[r2SCAN on HSE06 geometries] hexagonal boron nitride, H at an interstitial site adjacent to H at an interstitial site (H(i)–H(i)), at the measured lattice, charge +1, spin 1/2, about Cs symmetry, nucleus: B with 1 H at 1.34 Å and 3 N at 1.46 to 1.56 Å, 1.34 Å from the atom with the most spin (remark: this charge is never the stable one): nuclear quadrupole coupling constant of ¹¹B = -1.47 MHz, spin density integrated over the atom's Voronoi cell = 0.043 electrons